{"formula": "diamond cubic Si", "sg": "Fd-3m", "case": "Ag on Si's site, charge -2, spin 1/2, about C1 symmetry, nucleus: Si with 4 Si at 2.36 to 2.37 Å, 3.85 Å from the atom with the most spin", "xc": "r2SCAN on HSE06 geometries", "remark": "the isotropic part lacks core polarization", "isotropic ²⁹Si hyperfine coupling a [MHz]": -35.7, "axial ²⁹Si hyperfine coupling b (A∥ = a + 2b) [MHz]": -4.02}